Simulation summary

thermal ALD of Ru on Ru(10-11) using Ru(acac)3 and HCOOH, doses: 10 Pa for 2 s then 100 Pa for 10 s, with 5 s purges, acac: acetylacetonate by a mean-field microkinetic model on optB88-vdW//rev-vdW-DF2 (worse than guessing on published processes) (remark: this model missed its lab check; the precursor already loosens a ligand as it lands; the model has no sink for the precursor's carbon, so any that stays limits growth; no sign that the precursor is stable) -> upper edge of the ALD window within the scanned range of 50 to 400 °C 400 °C
thermal ALD of NiSi on Ni/Si-terminated NiSi(111) from Ni(tmeda)Cl2, then SiH2I2, doses: 10 Pa for 2 s then 100 Pa for 10 s, with 5 s purges, tmeda: tetramethylethylenediamine by a mean-field microkinetic model on r²SCAN+rVV10//rev-vdW-DF2 (worse than guessing on published processes) (remark: this model missed its lab check; growth from the precursor alone may be false; the model has no sink for the precursor's carbon, so any that stays limits growth; no sign that the precursor is stable; some by-products' volatility is assumed; the precursor may be bound too weakly, as this method favours another spin; a dose's limit may be the assumed depth at some temperatures; near this end, the deposit may be partly another silicide or the metal) -> upper edge of the ALD window within the scanned range of 50 to 400 °C 400 °C
thermal ALD of Mo on Mo(111) from MoCp(CO)2(NO), then HCOOH, doses: 10 Pa for 2 s then 100 Pa for 10 s, with 5 s purges by a mean-field microkinetic model on RPBE//rev-vdW-DF2 (worse than guessing on published processes) (remark: this model missed its lab check; the precursor already loosens a ligand as it lands; the model has no sink for the precursor's carbon, so any that stays limits growth; no sign that the precursor is stable; saturation is unsure, as dense layers rebuild the surface) -> upper edge of the ALD window within the scanned range of 50 to 400 °C 400 °C